DFT results

According to PBE, the (100) surface of CuAl6 [C2/m] (13.3 Å film) has a work function of 4.33 eV. According to RPBE, a (11-20)-oriented surface of ScHfSi [P6_3/mmc, #194] (slab thickness = 4.7 Å) (remark: doubtful: it includes the strain energy of another functional's geometry) has a surface energy of 1.02 J/m2.